compound & space group & case & observed & method & result \\
\hline
Hf2W & Fmmm & - & - & MACE-MPA-0 (machine-learned potential) & Hill shear modulus 36.01 GPa; E$_{VRH}$ 99.53 GPa; ν (Hill average) 0.382; longitudinal wave velocity of the polycrystalline aggregate 3.526 km/s; transverse acoustic velocity v$_{T}$ in polycrystalline form 1.542 km/s; θ$_{D}$^el 191.7 K \\
GaAl$_{2}$SbAs$_{2}$ & P3m1 & - & - & PET-MAD-S 1.6 (machine-learned potential) & Hill shear modulus 35.00 GPa; E$_{VRH}$ 87.86 GPa; elastic constant C$_{11}$ 110.1 GPa; elastic constant C$_{12}$ 36.22 GPa; elastic constant C$_{13}$ 30.32 GPa; elastic constant C$_{33}$ 124.4 GPa \\
CsKSnF6 & P3m1 & - & - & SevenNet-l3i5 (machine-learned potential) & Hill shear modulus 4.21 GPa; E$_{VRH}$ 11.08 GPa; elastic constant C$_{11}$ 30.88 GPa; elastic constant C$_{12}$ 10.73 GPa; elastic constant C$_{13}$ 5.28 GPa; elastic constant C$_{33}$ 8.14 GPa \\
AgLiClBr & P3m1 & - & - & PET-OMat-S (machine-learned potential) & Hill shear modulus 5.01 GPa; E$_{VRH}$ 14.07 GPa; elastic constant C$_{11}$ 29.80 GPa; elastic constant C$_{12}$ 20.86 GPa; elastic constant C$_{13}$ 20.09 GPa; elastic constant C$_{33}$ 36.16 GPa \\
ZnCl2 & I-42d & - & - & MACE-MPA-0 (machine-learned potential) & Hill shear modulus 4.68 GPa; E$_{VRH}$ 11.61 GPa; elastic constant C$_{11}$ 13.00 GPa; elastic constant C$_{12}$ 0.86 GPa; elastic constant C$_{13}$ 7.32 GPa; elastic constant C$_{33}$ 14.79 GPa \\
NbWO5 & Amm2 & - & - & PET-OMAD-S (machine-learned potential) & Hill shear modulus 68.57 GPa; E$_{VRH}$ 185.0 GPa; highest zone-center phonon frequency of the computed cell 750.9 cm^-1; ν (Hill average) 0.349; longitudinal wave velocity of the polycrystalline aggregate 6.861 km/s; transverse acoustic velocity v$_{T}$ in polycrystalline form 3.305 km/s \\
Pd$_{3}$Cd$_{3}$Bi$_{2}$ & Pm & - & - & PET-OMAD-S (machine-learned potential) & Hill shear modulus 19.43 GPa; E$_{VRH}$ 54.10 GPa \\
ordered Ge$_{0.125}$Si$_{0.875}$ & P$\bar{4}$3m & - & - & DFT-LDA & Hill shear modulus 61.82 GPa; E$_{VRH}$ 152.1 GPa; elastic constant C$_{11}$ 156.6 GPa; elastic constant C$_{12}$ 62.68 GPa; elastic constant C$_{44}$ 74.30 GPa \\
Ni$_{2}$Al$_{5}$ & P6$_{3}$/mmc & - & - & SevenNet-l3i5 (machine-learned potential) & Hill shear modulus 37.17 GPa; E$_{VRH}$ 100.5 GPa; elastic constant C$_{11}$ 146.2 GPa; elastic constant C$_{12}$ 80.12 GPa; elastic constant C$_{13}$ 98.38 GPa; elastic constant C$_{33}$ 198.4 GPa \\
CuGaS$_{2}$ & P3m1 & - & - & MACE-MPA-0 (machine-learned potential) & Hill shear modulus 24.97 GPa; E$_{VRH}$ 66.64 GPa; elastic constant C$_{11}$ 106.2 GPa; elastic constant C$_{12}$ 56.59 GPa; elastic constant C$_{13}$ 38.57 GPa; elastic constant C$_{33}$ 122.6 GPa \\
PdCoB2 & I-4m2 & - & - & PET-OMat-S (machine-learned potential) & Hill shear modulus 73.66 GPa; E$_{VRH}$ 200.0 GPa; elastic constant C$_{11}$ 342.7 GPa; elastic constant C$_{12}$ 176.8 GPa; elastic constant C$_{13}$ 205.6 GPa; elastic constant C$_{33}$ 257.0 GPa \\
rock-salt SrO & - & - & shear modulus 58.7 GPa (300 K, Hill average of single-crystal elastic constants), Young's modulus 143 GPa (cubic, polycrystal, 293 K, isotropic average from single-crystal data), C11 173 GPa, C12 43.5 GPa (cubic, single crystal, 300 K), C44 59 GPa (cubic, single crystal, 300 K) & r2SCAN meta-GGA & Hill shear modulus 59.94 GPa; E$_{VRH}$ 148.2 GPa; elastic constant C$_{11}$ 185.0 GPa; elastic constant C$_{12}$ 47.93 GPa; elastic constant C$_{44}$ 54.81 GPa \\
In$_{5}$NP$_{3}$As & Cc & Cc order with 47% unlike pairs & - & PET-OMat-S (machine-learned potential) & Hill shear modulus 31.06 GPa; E$_{VRH}$ 79.70 GPa; highest zone-center phonon frequency of the computed cell 464.7 cm^-1; configurational energy (Cm ordering taken as zero) -0.057 meV per atom \\
LaGa$_{2}$ & P6/mmm & - & - & MACE-MPA-0 (machine-learned potential) & Hill shear modulus 49.05 GPa; E$_{VRH}$ 116.7 GPa; elastic constant C$_{11}$ 136.2 GPa; elastic constant C$_{12}$ 27.96 GPa; elastic constant C$_{13}$ 34.42 GPa; elastic constant C$_{33}$ 101.7 GPa \\
Sr$_{2}$HfTiO$_{6}$ & Amm2 & - & - & MACE-MPA-0 (machine-learned potential) & Hill shear modulus 78.77 GPa; E$_{VRH}$ 197.7 GPa; ν (Hill average) 0.255; longitudinal wave velocity of the polycrystalline aggregate 6.239 km/s; transverse acoustic velocity v$_{T}$ in polycrystalline form 3.579 km/s; θ$_{D}$^el 497.9 K \\
PtNiCu$_{2}$ & R3m & - & - & MACE-MPA-0 (machine-learned potential) & Hill shear modulus 69.67 GPa; E$_{VRH}$ 184.8 GPa; elastic constant C$_{11}$ 308.2 GPa; elastic constant C$_{12}$ 136.8 GPa; elastic constant C$_{13}$ 107.6 GPa; elastic constant C$_{33}$ 278.0 GPa \\